Simulation summary

Crystal	System	Theory	Remark	Result
NiCl₂(10-14) with a single extra NiCl₂ formula unit	reaction NiBr2* → NiBr2(g) at the added Ni atom (originally bonded to 4 Cl), 1.44 nm² supercell	ωB97M-V//r²SCAN+rVV10	not checked against measurements	etch product desorption energy 1.49 eV
amorphous indium gallium zinc oxide with an atomic ratio of In:Ga:Zn = 10:1:1	O atom (bonded to 1 In and 3 Zn; 3.78 Å from the defect) at interstitial H (charge +1; as a hydroxyl; nearest metals In at 2.6 Å, Ga at 2.7 Å, In at 2.7 Å, In at 3.3 Å and In at 3.4 Å)	DFT (r2SCAN)	not checked against measurements; a learned potential made the glass; includes a lasting rearrangement of the glass; without the cell's charged background, about 0.2 eV higher per unit of positive charge; with the core hole its sign may differ	initial-state chemical shift of the O 1s binding energy from its mean in the defect-free film -0.19 eV; initial-state O 1s core-level binding energy shift relative to the same atom in the defect-free structure -0.08 eV
H-terminated Ge(111) with one H per top-layer Ge atom	reaction Ge-H* + InMe3 → Ge-InMe2* + CH4 (ligand exchange on a hydrogen-ended surface), 1.25 nm² supercell	RPBE//r²SCAN+rVV10	not checked against measurements	Ea from the adsorbed state 1.10 eV; apparent activation energy (TS relative to the separated reactants) 1.27 eV; ΔE‡_rev (adsorbed products) 2.20 eV; overall activation energy, largest rise from any state to a later one, with desorption included 1.27 eV
A-type La₂O₃	nearest-neighbor Hf(La)–Zr(La) pair, most stable geometry for each charge state	hybrid DFT (HSE06)	not checked against measurements	change in defect formation energy at -1.5% volumetric strain under hydrostatic deformation, charge state +2, Fermi level at the VBM -100 meV; change in defect formation energy at +1.5% volumetric strain under hydrostatic deformation, charge state +2, Fermi level at the VBM 78 meV; strain-induced shift in formation energy under -2% in-plane biaxial strain on (001), q = +2, EF = E_VBM -500 meV; strain-induced shift in formation energy under +2% in-plane biaxial strain on (001), q = +2, EF = E_VBM 538 meV; strain-induced shift in formation energy for the lowest-energy defect orientation, uniaxial stress along [100], -1% strain, q = +2, EF = E_VBM -18 meV; strain-induced shift in formation energy for the lowest-energy defect orientation, uniaxial stress along [100], +1% strain, q = +2, EF = E_VBM -1 meV
a-InGaZnO₄ at a surface coverage of 6.9 OH/nm²	reaction O-H* + GaEt3 → O-GaEt2* + C2H6 (first ligand exchange), cell area 1.16 nm²	transition-state theory on rev-vdW-DF2//r²SCAN+rVV10	r2SCAN+rVV10 missed its lab check on barriers; one patch of a glass that a learned potential made	log10 surface reaction rate constant (s⁻¹, from the adsorbed state, 100 °C) 7.3; log10 surface reaction rate constant (s⁻¹, from the adsorbed state, 200 °C) 8.4; log10 surface reaction rate constant (s⁻¹, from the adsorbed state, 300 °C) 9.1; log10 surface reaction rate constant (s⁻¹, from the adsorbed state, 400 °C) 9.6
amorphous In-Zn mixed oxide with a molar In-to-Zn ratio of 1:2	Zn atom (bonded to 4 O at 1.97 to 2.07 Å), quenched sample no. 3, free of defects	HSE06 on r²SCAN geometries	such values missed their lab check; a learned potential made the glass	⁶⁷Zn quadrupolar coupling constant C_Q 20.2 MHz
O out-diffusion at the Al/Ru-terminated RuAl(110) surface	initial state: most stable site 2.15–4.3 Å deep, final state: most stable subsurface site down to 2.15 Å, moving atom: the most weakly adsorbed of 4 O per cell (5.3 nm⁻²), others remain adsorbed	BEEF-vdW + harmonic transition-state theory on rescaled rev-vdW-DF2 geometries and vibrations	not checked against measurements	base-10 logarithm of the rate constant in s⁻¹ at 200 °C 1.5; base-10 logarithm of the rate constant in s⁻¹ at 300 °C 3.5; base-10 logarithm of the rate constant in s⁻¹ at 400 °C 5.0
three-coordinated Si defect (2 × Si, 1 × O neighbors) near the interface of Si(001) with HfSiO₄	0.7 Å into the Si from interface 1, the upper (001) face of Si against HfSiO4, total charge 0, reaction: Si-H + H′2 → Si-H′ + HH′	DFT (r2SCAN)	one path at one site in one model; the same calculation in HSE06 missed its lab check	energy of the initial state with respect to a lone neutral passivated site and a free H₂ molecule 0.21 eV; transition-state energy relative to the isolated neutral passivated site and gas-phase H₂ 2.33 eV